Calculated properties

compound & space group & functional & remark & result \\
\hline
monoclinic W₂TiC₃ & No. 8 & optB86b-vdW & doubtful: it includes the strain energy of another functional's geometry & formation energy -0.21 eV per atom \\
tetragonal BaMgIn₃ & No. 119 & PBEsol & - & resistivity from phonons at 300 K (in the basal plane) 26.24 μΩ cm; resistivity from phonons at 300 K (along c) 52.44 μΩ cm; electron-phonon coupling constant λ 0.437; electrons' mean free path at 300 K 8.611 nm \\